With r2SCAN+rVV10, we obtain for RaS2 in C2/c (remark: doubtful) a harmonic mean of the directional hole effective masses of 1.786 m_e. With HSE12s, we obtain for Ag$_2$CdGeS$_3$Se in Cm a speed of sound (shear waves, polycrystal) of 1.908 km/s and a Θ$_D$ (elastic) of 221.3 K. With r2SCAN+rVV10, we obtain for TiPdGe in P-62m a DOS within ~0.4 eV of E$_F$ of 0.573 states/eV per atom. With PBEsol, we obtain for Ba$_2$Bi$_3$ in Immm (+2% isotropic strain within the (001) plane) a lowest zone-center optical phonon frequency (negative if imaginary) of 37.95 cm-1.